Calculated properties

According to GGA-PBE, ZrSiC2 (P3m1) has a volume of 13.4 Å³ per atom.

According to GGA-PBEsol, HfZrN2 (P-3m1) has an a-axis length of 3.199 angstrom, a unit cell dimension c of 15.68 angstrom, a volumetric mass density of 10.67 g cm⁻³ and a ⟨d_NN⟩ of 2.252 angstrom.

According to DFT-LDA, Al1 Ga1 P2 (R3m) ((0001) in-plane biaxial strain of -1.5%) has an energy relative to the unstrained structure of 5.575 meV/atom and an average in-plane stress (σ_xx + σ_yy)/2 (tensile > 0) of -2.967 GPa.

At the MACE-MPA-0 (machine-learned potential) level, Co1 Mo1 Ru2 (P-6m2) shows a lowest zone-centre optic mode frequency (negative when imaginary) of 98.87 cm-1.

At the GGA-PBE level, Ge1 S4 Si1 (I-4) shows a volume of 24.4 Å³ per atom.

According to PET-MAD-S 1.6 (machine-learned potential), Ba3SrTa2O9 (P-3m1) (+1.6% biaxial strain in the (11-20) plane) has an energy relative to the unstrained structure of 4.115 meV/atom and an average in-plane stress (σ_xx + σ_yy)/2 (tensile > 0) of 2.580 GPa.

At the r²SCAN level, Pb1 S2 (I4/mcm) ((100) in-plane biaxial strain of +1%) shows a volume of 24.0 Å³ per atom.

According to GGA-PBEsol, K2 La1 Lu1 Te4 (C2/m) has a polycrystalline shear wave velocity of 1.805 km/s and a Θ_D (elastic) of 181.7 K.

According to HSE06@PBE, RbAsF6 (R-3) (-1.6% uniaxial strain along [0001]) has a calculated energy gap of 7.55 eV.

At the PBE+D3(BJ) level, Ag1 Br2 F2 Sb1 (P4mm) ((001) in-plane biaxial strain of +0.5%) shows a DOS within ~0.2 eV of E_F of 0.079 states/eV per atom, an energy relative to the unstrained structure of 0.091 meV/atom and an average in-plane stress (σ_xx + σ_yy)/2 (tensile > 0) of 0.269 GPa.

According to HSEsol, a 2D sheet of Ge1 S1 (under an in-plane biaxial strain of +1%) has a calculated direct band gap of 2.696 eV.

According to GGA-PBEsol, spinel Co2SiO4 ((110) in-plane biaxial strain of +0.8%) has a DOS within ~0.4 eV of E_F of 0.552 states/eV per atom, an electron spin polarization in an energy window around E_F of -99.31 %, a highest spin magnetic moment among all atomic sites of 2.535 μB, an energy relative to the unstrained structure of 1.235 meV/atom and an average in-plane stress (σ_xx + σ_yy)/2 (tensile > 0) of 2.654 GPa. Experimentally, unstrained Co2SiO4 (olivine, Pnma) has an ordered moment of 3.37 μB (single crystal, for Co, 2.5 K, Co2 site (x,1/4,z), total moment, single-crystal neutron diffraction).